Crystal; Symmetry; System; measured; Method; Remark; Result
PtAu; Cmmm; (100) surface, 5.6 Å film; -; HSEsol; doubtful; N(E) within ~0.2 eV of EF 0.315 states/eV per atom
(11-20)-oriented CuGeSr surface; P6_3/mmc, no. 194; 6.2 Å film; -; PET-OMat-S (machine-learned potential); -; surface energy 0.84 J m-2
Hf2O8TiV; Pmmm, no. 47; Sb-for-Hf substitution (site 1 of 2), 1 in 6; -; PBEsol; -; "N(E) within ~0.4 eV of EF 0.300 states/eV per atom; spin polarization near the Fermi level 76.91 %; total magnetization of the cell 4 μB; largest local magnetic moment (spin contribution) 1.042 μB"
(111)-oriented Ba2H6Mg surface; Fm-3m, no. 225; 9.2 Å film; -; rev-vdW-DF2; -; theoretical min. direct gap 2.872 eV
VMo2; I4/mmm; (001) surface, 4.6 Å film; -; rev-vdW-DF2; -; net magnetic moment μ 0.29 μ_B/atom
(010)-oriented Ge6Mo2W surface; Immm, no. 71; 8.2 Å film; -; HSEsol; -; vacuum work function 4.56 eV
Mg4Pt2Ag5Pd; Cm; -; -; r²SCAN; -; "N(E) within ~0.4 eV of EF 0.303 states/eV per atom; alloy formation enthalpy from the Cmmm parent compounds Mg2PtPd3 and Mg2PtAg3 -6.362 meV per atom"
(110)-oriented MoN2W2Zr surface; P4mm, no. 99; 6.4 Å film; -; optPBE-vdW; -; N(E) within ~0.2 eV of EF 0.704 states/eV per atom
(101)-oriented Hf4PSi surface; P4/mcc, no. 124; 10.1 Å film; -; PET-OMAD-S (machine-learned potential); -; surface energy 2.06 J m-2
Au5Ga2Zn2; -; (001)-cut slab, about 10 Å thick (on the ordered crystal's own axes), with Ag for the outermost Au; -; HSE06; -; theoretical Eg 0.00 eV
H4IP; P4/nmm, no. 129; -; formation enthalpy -0.121 eV/atom (298 K); rVV10; -; formation energy per atom -0.21 eV per atom
Al3As5Ga3N; Pm, no. 6; neutral Ga antisite on the Al site (next to 1 N), 24-atom cell; -; r²SCAN-L; -; N(E) within ~0.4 eV of EF 0.025 states/eV per atom
ordered Hf0.6Ti0.4Se1.8Te0.2; P3m1, no. 156; Ta-for-Hf substitution (site 1 of 3), 1 in 9; -; LDA; doubtful: it includes the strain energy of another functional's geometry; substitution energy 1.68 eV
MgPb3S4; R-3m, no. 166; -; -; HISS; -; "theoretical largest energy gap near the Fermi level 0.967 eV; theoretical ε(lowest unoccupied) − ε(highest occupied) 0.967 eV"
As3B4P; P6_3mc, no. 186; -; -; MS1; -; "hole effective mass (harmonic mean over directions) 0.330 m_0; alloy formation enthalpy from the P63mc parent compounds BP and BAs 5.486 meV per atom"
(100)-oriented BaNiO5Yb2 surface; Immm, no. 71; 7.4 Å film; -; SevenNet-l3i5 (machine-learned potential); -; surface energy 1.01 J m-2